G₀W₀@HSE06 gives tetragonal Li₂MnHfF₈ in I-4 a minimum direct quasiparticle gap within a single spin channel (G_0W_0, HSE06 starting point) of 9.95 eV, a splitting between majority- and minority-spin conduction band edges in HSE06-based G0W0 of 0.09 eV, a bandgap from single-shot GW on top of HSE06 of 9.94 eV and an energy separation between spin-up and spin-down valence band maxima from one-shot GW on HSE06 of 2.28 eV. G₀W₀@HSE06 predicts that triclinic NbVF₆ in P-1 has a minimum direct quasiparticle gap within a single spin channel (G_0W_0, HSE06 starting point) of 2.99 eV, a splitting between majority- and minority-spin conduction band edges in HSE06-based G0W0 of 0.41 eV, a bandgap from single-shot GW on top of HSE06 of 2.93 eV and an energy separation between spin-up and spin-down valence band maxima from one-shot GW on HSE06 of 7.25 eV.